Simulation summary

silylation channel of the gas-phase RhCl(CO)$_2$ + SiHCl$_3$ reaction leading to Rh(SiCl$_3$)(CO)$_2$ + HCl / ωB97X-D3(BJ) / new Rh–Si bond length in the first product: 2.24 Å / first-product Mayer bond order for the newly created Rh–Si bond: 0.88 / q_Rh (Hirshfeld, product 1): 0.06 e / H-Cl bond length in the second product (bond formed by the reaction): 1.28 Å / Mayer bond order of the new H-Cl bond in the second product: 0.99